Calculated properties

With DFT-LDA, we obtain for a freestanding sheet of Sn3GeSSe7 (space group #6) (2 layers thick) an ionization potential (IP) of 6.06 eV.
With DFT (PBEsol), we obtain for the (11-20) surface of SrCdSnH2 (space group P3m1) (7.1 Å film) an ionization potential (IP) of 4.41 eV.